First-principles data

formula  system  functional  remark  result
InMe3 adsorbed on bare monoclinic HfO2(001)  not dissociated, surface concentration 0.95E14 cm-2  r2SCAN+rVV10  the surface is metastable, as it has a lower form  minimum C-Hf distance between adsorbate C and surface Hf 2.38 Å; minimum In-O distance between adsorbate In and surface O 2.14 Å; largest change in d(In–C) from the free to the adsorbed molecule 0.307 Å; largest change in d(C–H) from the free to the adsorbed molecule 0.014 Å
cyclo[CCHCHCHCH] adsorbed on Hf/N-terminated HfN(100)  -  rev-vdW-DF2  the program warned about an electronic state  nearest surface Hf distance from adsorbate C 2.29 Å; longest C–C bond in the adsorbed species 1.44 Å; maximum C–H bond distance in the adsorbate 1.10 Å